Simulation summary

Calculations on the point defect Ag_i in monoclinic HfO2 (charge +2, spin 1/2, about Ci symmetry, nucleus: Hf with 7 O at 2.04 to 2.22 Å, 2.99 Å from the atom with the most spin, mean of 2 alike) with PBEsol on HSE06 geometries (remark: hardly checked against measurements for such a metal; the isotropic part lacks core polarization) yield an isotropic ¹⁷⁷Hf hyperfine coupling a of -5.46 MHz and an axial ¹⁷⁷Hf hyperfine coupling b (A∥ = a + 2b) of -0.20 MHz.
With PBEsol on HSE06 geometries, we obtain for Ga_Hf–H_i in HfZrO4 in Pc (polar orthorhombic phase, Hf and Zr in alternate (001) planes, charge +1, spin 1/2, about C1 symmetry, nucleus: Hf with 7 O at 2.09 to 2.29 Å, 3.49 Å from the atom with the most spin) (remark: a lower, rearranged state exists; the isotropic part lacks core polarization) an isotropic ¹⁷⁷Hf hyperfine coupling a of -11.3 MHz and an axial ¹⁷⁷Hf hyperfine coupling b (A∥ = a + 2b) of -0.26 MHz.